When interstitial H in amorphous In-Ga-Zn-O with an In:Ga:Zn atomic ratio of 1:3:6 (sample #1, 154 atoms) is calculated with r2SCAN + transition-state theory (remark: a learned potential made the glass; the activation energy is too high, to judge by measurements), the log10 of the defect diffusion coefficient in cm²/s at 100 °C, with the Fermi level at the CBM and trapping at charge -1 is -17.1, the log10 of the defect diffusion coefficient in cm²/s at 200 °C, with the Fermi level at the CBM and trapping at charge -1 is -13.7, the log10 of the defect diffusion coefficient in cm²/s at 300 °C, with the Fermi level at the CBM and trapping at charge -1 is -11.5 and the log10 of the defect diffusion coefficient in cm²/s at 400 °C, with the Fermi level at the CBM and trapping at charge -1 is -10.0. We ran HSE06 (relaxed in HSE06) + transition-state theory with r2SCAN prefactors on interstitial H in amorphous In-Ga-Zn-O with an In:Ga:Zn atomic ratio of 3:1:2 (sample #7, 168 atoms) (remark: a learned potential made the glass; the activation energy is too high, to judge by measurements) and found that its log10 of the defect diffusion coefficient in cm²/s for charge state +1 at 100 °C is -19.2, its log10 of the defect diffusion coefficient in cm²/s for charge state +1 at 200 °C is -15.2, its log10 of the defect diffusion coefficient in cm²/s for charge state +1 at 300 °C is -12.7 and its log10 of the defect diffusion coefficient in cm²/s for charge state +1 at 400 °C is -10.9. When interstitial H in amorphous Ga-Zn oxide (Ga:Zn = 5:1) (174-atom sample no. 2) is calculated with HISS + transition-state theory with r2SCAN prefactors (remark: a learned potential made the glass; the activation energy is too high, to judge by measurements), the log10 of the defect diffusion coefficient in cm²/s at 100 °C, with the Fermi level at the CBM and trapping at charge -1 is -25.2, the log10 of the defect diffusion coefficient in cm²/s at 200 °C, with the Fermi level at the CBM and trapping at charge -1 is -20.2, the log10 of the defect diffusion coefficient in cm²/s at 300 °C, with the Fermi level at the CBM and trapping at charge -1 is -17.0 and the log10 of the defect diffusion coefficient in cm²/s at 400 °C, with the Fermi level at the CBM and trapping at charge -1 is -14.7. When an O vacancy in amorphous In-Ga-Zn oxide (In:Ga:Zn = 3:1:1) (168-atom sample no. 6) is calculated with HSE06 (relaxed in HSE06) + transition-state theory with r2SCAN prefactors (remark: a learned potential made the glass; not checked against measurements), the log10 of the defect diffusion coefficient in cm²/s at 300 °C, with the Fermi level at the CBM and trapping at charge 0 is -14.9 and the log10 of the defect diffusion coefficient in cm²/s at 400 °C, with the Fermi level at the CBM and trapping at charge 0 is -12.6. When oxygen vacancy in amorphous In–Ga–Zn–O (In:Ga:Zn = 4:1:1) (sample #2, 174 atoms) is calculated with HSE06 + transition-state theory with r2SCAN prefactors (remark: a learned potential made the glass; not checked against measurements; the highest saddle's energy is only estimated; corrected for the glass's own relaxation), the log10 of the defect diffusion coefficient in cm²/s at 100 °C, with the Fermi level at the CBM and trapping at charge 0 is -21.6, the log10 of the defect diffusion coefficient in cm²/s at 200 °C, with the Fermi level at the CBM and trapping at charge 0 is -17.3, the log10 of the defect diffusion coefficient in cm²/s at 300 °C, with the Fermi level at the CBM and trapping at charge 0 is -14.6 and the log10 of the defect diffusion coefficient in cm²/s at 400 °C, with the Fermi level at the CBM and trapping at charge 0 is -12.7. We ran HSE06 (relaxed in HSE06) + transition-state theory with r2SCAN prefactors on interstitial hydrogen in amorphous Ga2O3 (sample #3, 180 atoms) (remark: a learned potential made the glass; the activation energy is too high, to judge by measurements) and found that its log10 of the defect diffusion coefficient in cm²/s at 100 °C, with the Fermi level at the CBM and trapping at charge -1 is -18.1, its log10 of the defect diffusion coefficient in cm²/s at 200 °C, with the Fermi level at the CBM and trapping at charge -1 is -14.6, its log10 of the defect diffusion coefficient in cm²/s at 300 °C, with the Fermi level at the CBM and trapping at charge -1 is -12.3 and its log10 of the defect diffusion coefficient in cm²/s at 400 °C, with the Fermi level at the CBM and trapping at charge -1 is -10.7. When interstitial H in amorphous In-Ga-Zn-O with an In:Ga:Zn atomic ratio of 5:1:6 (sample #7, 162 atoms) is calculated with DD-PBE0 + transition-state theory with r2SCAN prefactors (remark: a learned potential made the glass; the activation energy is too high, to judge by measurements), the log10 of the defect diffusion coefficient in cm²/s for charge state +1 at 100 °C is -16.4, the log10 of the defect diffusion coefficient in cm²/s for charge state +1 at 200 °C is -13.3, the log10 of the defect diffusion coefficient in cm²/s for charge state +1 at 300 °C is -11.2 and the log10 of the defect diffusion coefficient in cm²/s for charge state +1 at 400 °C is -9.8. When oxygen vacancy in amorphous gallium–zinc oxide (Ga:Zn atomic ratio 1:5) (sample #5, 150 atoms) is calculated with HSE06 (relaxed in HSE06) + transition-state theory with r2SCAN prefactors (remark: a learned potential made the glass; not checked against measurements), the log10 of the defect diffusion coefficient in cm²/s for charge state +2 at 100 °C is -21.4, the log10 of the defect diffusion coefficient in cm²/s for charge state +2 at 200 °C is -17.2, the log10 of the defect diffusion coefficient in cm²/s for charge state +2 at 300 °C is -14.4 and the log10 of the defect diffusion coefficient in cm²/s for charge state +2 at 400 °C is -12.5. We ran HSE06 (relaxed in HSE06) + transition-state theory with r2SCAN prefactors on interstitial H in amorphous In-Ga oxide (In:Ga = 1:2) (mean over samples) (remark: a learned potential made the glass; the activation energy is too high, to judge by measurements) and found that its log10 of the defect diffusion coefficient in cm²/s for charge state +1 at 100 °C is -19.5, its log10 of the defect diffusion coefficient in cm²/s for charge state +1 at 200 °C is -15.6, its log10 of the defect diffusion coefficient in cm²/s for charge state +1 at 300 °C is -13.1 and its log10 of the defect diffusion coefficient in cm²/s for charge state +1 at 400 °C is -11.4. When oxygen vacancy in amorphous In–Ga–Zn–O (In:Ga:Zn = 1:1:2) (sample #5, 162 atoms) is calculated with HSE06 (relaxed in HSE06) + transition-state theory with r2SCAN prefactors (remark: a learned potential made the glass; not checked against measurements), the log10 of the defect diffusion coefficient in cm²/s for charge state +2 at 100 °C is -18.4, the log10 of the defect diffusion coefficient in cm²/s for charge state +2 at 200 °C is -14.9, the log10 of the defect diffusion coefficient in cm²/s for charge state +2 at 300 °C is -12.6 and the log10 of the defect diffusion coefficient in cm²/s for charge state +2 at 400 °C is -11.0. When oxygen vacancy in amorphous indium–gallium oxide (In:Ga atomic ratio 1:5) (sample #6, 180 atoms) is calculated with HSE06 (relaxed in HSE06) + transition-state theory with r2SCAN prefactors (remark: a learned potential made the glass; not checked against measurements; corrected for the glass's own relaxation), the log10 of the defect diffusion coefficient in cm²/s for charge state +2 at 100 °C is -27.3, the log10 of the defect diffusion coefficient in cm²/s for charge state +2 at 200 °C is -21.7, the log10 of the defect diffusion coefficient in cm²/s for charge state +2 at 300 °C is -18.1 and the log10 of the defect diffusion coefficient in cm²/s for charge state +2 at 400 °C is -15.5. We ran HSE06 + transition-state theory with r2SCAN prefactors on interstitial H in amorphous In-Ga-Zn-O with an In:Ga:Zn atomic ratio of 2:1:2 (sample #2, 161 atoms) (remark: a learned potential made the glass; the activation energy is too high, to judge by measurements) and found that its log10 of the defect diffusion coefficient in cm²/s for charge state +1 at 100 °C is -21.2, its log10 of the defect diffusion coefficient in cm²/s for charge state +1 at 200 °C is -16.9, its log10 of the defect diffusion coefficient in cm²/s for charge state +1 at 300 °C is -14.1 and its log10 of the defect diffusion coefficient in cm²/s for charge state +1 at 400 °C is -12.1.